Compound  Symmetry  Theory  Result
Mg4Pd5Pt4  I4/m  r²SCAN  real part of the dielectric function at 633 nm -8.8; imaginary part of the dielectric constant at a wavelength of 633 nm 21
Hf2Fe5GeB2  P4/mbm  r²SCAN  electronic DOS at the Fermi energy 0.45 per eV per atom